Calculated properties

At the PBEsol level, a Cd-on-Si substitution (Cd<sub>Si</sub>) in hafnium silicide (Hf<sub>2</sub>Si) (space group No. 140) (doped with 25% cadmium) shows a density of states N(E) averaged over approximately E<sub>F</sub> ± 0.4 eV of 0.684 states/eV per atom. According to r2SCAN, a neutral Pd antisite on the Al site (Pd<sub>Al</sub>) in ordered PdIn<sub>0.75</sub>Al<sub>0.25</sub> (space group No. 123) (32 atoms per supercell) has a density of states N(E) averaged over approximately E<sub>F</sub> ± 0.4 eV of 0.340 states/eV per atom. According to BEEF-vdW, As<sub>4</sub>In<sub>5</sub>N (space group No. 44) has a density of states N(E) averaged over approximately E<sub>F</sub> ± 0.4 eV of 0.057 states/eV per atom. At the PBEsol level, Cd substituting for Mg (next to 4 Ir, 4 Li and 6 Mg) in Li2MgIr (space group P-43m) (1 in 8) shows a density of states N(E) averaged over approximately E<sub>F</sub> ± 0.4 eV of 0.336 states/eV per atom. At the LDA level, zirconium titanium carbide (ZrTi<sub>5</sub>C<sub>6</sub>) (space group No. 12) shows a density of states N(E) averaged over approximately E<sub>F</sub> ± 0.4 eV of 0.166 states/eV per atom. At the PBEsol level, a Co-on-Ni substitution (Co<sub>Ni</sub>) in intermetallic NbIrNiZn (space group No. 119) (substituted fraction x = 1/8) (remark: doubtful: the average over energy may be far from the value at the Fermi level itself, and can even change the other way) shows a density of states N(E) averaged over approximately E<sub>F</sub> ± 0.4 eV of 0.523 states/eV per atom. According to HSE06, a Ge-on-Sb substitution (Ge<sub>Sb</sub>) (next to 1 Al and 3 In) in Al<sub>5</sub>InP<sub>4</sub>Sb<sub>2</sub> (space group No. 156) (substituted fraction x = 1/6) has a density of states N(E) averaged over approximately E<sub>F</sub> ± 0.4 eV of 0.049 states/eV per atom. At the PBEsol level, an Al-on-Co substitution (Al<sub>Co</sub>) in lanthanum cobalt telluride (La<sub>5</sub>Co<sub>2</sub>Te) (space group No. 69) (substituted fraction x = 1/8) shows a density of states N(E) averaged over approximately E<sub>F</sub> ± 0.4 eV of 1.067 states/eV per atom. At the vdW-DF3-opt2 level, a neutral vacancy on the Ni sublattice (V<sub>Ni</sub>) in intermetallic NiAgAl<sub>3</sub> (space group No. 160) (35 atoms per supercell) shows a density of states N(E) averaged over approximately E<sub>F</sub> ± 0.4 eV of 0.494 states/eV per atom. At the PBEsol level, a Si-on-Ti substitution (Si<sub>Ti</sub>) in δ′-NTi<sub>2</sub> (doped with 12.5% silicon) shows a density of states N(E) averaged over approximately E<sub>F</sub> ± 0.4 eV of 0.506 states/eV per atom. According to rVV10, an I-on-S substitution (I<sub>S</sub>) (site 2 of 6) in NbS<sub>6</sub>Te<sub>2</sub>W<sub>3</sub> (space group No. 156) (substituted fraction x = 1/18) has a density of states N(E) averaged over approximately E<sub>F</sub> ± 0.4 eV of 0.245 states/eV per atom. At the optPBE-vdW level, an O-on-F substitution (O<sub>F</sub>) in barium rhodium fluoride (BaRhF<sub>6</sub>) (space group No. 166) (doped with 5.56% oxygen) shows a density of states N(E) averaged over approximately E<sub>F</sub> ± 0.4 eV of 0.513 states/eV per atom, a spin polarization around the Fermi energy of -41.31 %, a net spin magnetization integrated over the cell of 4.001 μ_B and a maximum local spin moment of 0.916 μ_B. According to r2SCAN, a Pd-on-Co substitution (Pd<sub>Co</sub>) in intermetallic V<sub>3</sub>Co (space group No. 223) (substituted fraction x = 1/8) (remark: doubtful: the average over energy may be far from the value at the Fermi level itself, and can even change the other way) has a density of states N(E) averaged over approximately E<sub>F</sub> ± 0.4 eV of 1.006 states/eV per atom. According to PBEsol, a neutral vacancy on the Cr sublattice (V<sub>Cr</sub>) in intermetallic Mo<sub>5</sub>Cr<sub>4</sub> (space group No. 139) (27 atoms per supercell) (remark: doubtful) has a density of states N(E) averaged over approximately E<sub>F</sub> ± 0.4 eV of 0.812 states/eV per atom. At the GFN1-xTB (tight binding) level, AsB<sub>5</sub>N<sub>4</sub> (space group No. 44) shows a density of states N(E) averaged over approximately E<sub>F</sub> ± 0.4 eV of 0.000 states/eV per atom. At the r2SCAN level, a Pd-on-Rh substitution (Pd<sub>Rh</sub>) in intermetallic Hf<sub>2</sub>RuRh (space group No. 225) (substituted fraction x = 1/8) shows a density of states N(E) averaged over approximately E<sub>F</sub> ± 0.4 eV of 0.679 states/eV per atom. At the PBEsol level, intermetallic Hf<sub>2</sub>ZrFe<sub>6</sub>Al<sub>3</sub> (space group No. 71) shows a density of states N(E) averaged over approximately E<sub>F</sub> ± 0.4 eV of 1.015 states/eV per atom, a spin polarization around the Fermi energy of -47.37 %, a Hill-averaged shear modulus G<sub>H</sub> of 100.8 GPa, a Young's modulus (Voigt–Reuss–Hill average) of 255.7 GPa, a highest zone-center phonon frequency of the computed cell of 330.7 cm⁻¹ and a maximum local spin moment of 0.523 μ_B. At the PBEsol level, neutral interstitial H (H<sub>i</sub>) in ordered Zr<sub>0.625</sub>Ti<sub>0.375</sub>N (space group No. 10) (32 atoms per supercell) shows a density of states N(E) averaged over approximately E<sub>F</sub> ± 0.4 eV of 0.360 states/eV per atom. According to r2SCAN+rVV10, a Sc-on-Nb substitution (Sc<sub>Nb</sub>) in niobium oxide (NbO) (space group No. 221) (substituted fraction x = 1/12) has a density of states N(E) averaged over approximately E<sub>F</sub> ± 0.4 eV of 0.299 states/eV per atom. According to r2SCAN+D3(BJ), a Na-on-Ge substitution (Na<sub>Ge</sub>) in scandium germanide (Sc<sub>5</sub>Ge<sub>3</sub>) (space group No. 193) (substituted fraction x = 1/12) has a density of states N(E) averaged over approximately E<sub>F</sub> ± 0.4 eV of 0.684 states/eV per atom. According to PBEsol, Mg7Sb (space group P-6m2) (remark: doubtful) has a density of states N(E) averaged over approximately E<sub>F</sub> ± 0.4 eV of 0.439 states/eV per atom. At the LDA level, a N-on-C substitution (N<sub>C</sub>) (4-fold site) in C<sub>3</sub>GeSi<sub>3</sub>Sn (space group No. 38) (substituted fraction x = 1/12) shows a density of states N(E) averaged over approximately E<sub>F</sub> ± 0.4 eV of 0.073 states/eV per atom. At the PBEsol level, a neutral Sc vacancy (site 1 of 2) in Sc6Sb5Se (space group C2/m) (36-atom cell) shows a density of states N(E) averaged over approximately E<sub>F</sub> ± 0.4 eV of 0.292 states/eV per atom. At the PBEsol level, a vanadium-on-Ti substitution (8-fold site) in titanium germanide (Ti<sub>5</sub>Ge<sub>3</sub>) (space group No. 193) (substituted fraction x = 1/20) shows a density of states N(E) averaged over approximately E<sub>F</sub> ± 0.4 eV of 0.741 states/eV per atom.